Computed values

Calculations on bismuth replacing selenium (Bi_Se) (site 3 of 3) in WMoSSe3 (#10) (on 1 of 12 sublattice sites) with r2SCAN+D3(BJ) yield a cell parameter a of 5.664 angstrom, a lattice parameter b of 3.273 angstrom, a cell length c of 13.12 angstrom, an average distance from the dopant site to its 3 nearest neighbors of 2.858 angstrom and a relative change in volume per atom of 2.081 %.
With DFT (r2SCAN), we obtain for yttrium replacing ruthenium (Y_Ru) in SrRu2O6 (#162) (with 25% yttrium) a cell parameter a of 5.368 angstrom, a cell length c of 5.157 angstrom, an average distance from the dopant site to its 6 nearest neighbors of 2.205 angstrom and a relative change in volume per atom of 4.853 %.
With r2SCAN+D3(BJ), we obtain for vanadium replacing sulfur in gallium(II) sulfide (#166) (with 25% vanadium) a cell parameter a of 3.477 angstrom, a cell length c of 22.35 angstrom, an average distance from the dopant site to its 3 nearest neighbors of 2.350 angstrom and a relative change in volume per atom of -9.645 %.
Calculations on arsenic replacing nitrogen (As_N) in HfNH (#216) (with 12.5% arsenic) with hybrid DFT (HSE06) yield a cell parameter a of 5.074 angstrom, an average distance from the dopant site to its 4 nearest neighbors of 2.419 angstrom and a relative change in volume per atom of 8.997 %.
Calculations on Ga3Al2P4Sb (#8) with DFT (r2SCAN) yield a cell parameter a of 13.12 angstrom, a lattice parameter b of 3.957 angstrom and a cell length c of 9.690 angstrom.
With DFT (PBEsol), we obtain for TaFe4Cd (#216) a cell parameter a of 6.744 angstrom, a ρ of 11.19 g/cm3, an avg. NN distance r_NN of 2.520 angstrom and a mean separation ⟨d⟩ between iron and its 6 closest neighbors of 2.384 angstrom.
Calculations on CaCuO2 (#65) with DFT (r2SCAN) yield a cell parameter a of 6.711 angstrom, a lattice parameter b of 9.234 angstrom, a cell length c of 3.101 angstrom, a ρ of 4.688 g/cm3, an avg. NN distance r_NN of 2.018 angstrom and a mean separation ⟨d⟩ between copper and its 2 closest neighbors of 1.914 angstrom.
With DFT (r2SCAN), we obtain for KNa2AsI6 (#146) a cell parameter a of 7.966 angstrom and a cell length c of 21.81 angstrom.
Experimentally, GeAs2Te4 (R-3m) has a = 4.083, c = 40.38 Å (trigonal). Calculations on GeAs2Te4 (#166) with r2SCAN+rVV10 yield a cell parameter a of 4.088 angstrom and a cell length c of 40.43 angstrom.
With DFT (PBEsol), we obtain for Fe3Pd5 (P4/mmm) a cell parameter a of 2.704 angstrom and a cell length c of 14.85 angstrom.
With DFT (r2SCAN), we obtain for zirconium replacing hafnium (Zr_Hf) in Hf6NO (#163) (with 8.33% zirconium) a cell parameter a of 5.570 angstrom, a cell length c of 10.31 angstrom, an average distance from the dopant site to its 2 nearest neighbors of 2.268 angstrom and a relative change in volume per atom of 0.434 %.
With DFT (r2SCAN), we obtain for sodium replacing silicon (Na_Si) in Mn5Si3-type Y5Si3 (with 8.33% sodium) a cell parameter a of 8.511 angstrom, a cell length c of 6.393 angstrom, an average distance from the dopant site to its 11 nearest neighbors of 3.300 angstrom and a relative change in volume per atom of 1.614 %.